polar orthorhombic (Pca21) ZrO2 with Sr on 3.12% of the cation sites and compensating vacancies on 1.56% of the O sites ((001) film at +1% biaxial strain, one quasi-random Zr31SrO63 cell) was studied in HSE06 on r2SCAN+rVV10 geometries (remark: not checked against measurements), where its calculated band-gap energy (counting any defect levels) equals 5.0 eV. Within HSE06 on r2SCAN+rVV10 geometries, 5L-WSe₂ in the AbA/BaB/AbA/BaB/AbA configuration (sites lettered from the bottom, anions in capitals) (remark: not checked against measurements) is found to have a calculated band-gap energy of 1.6 eV.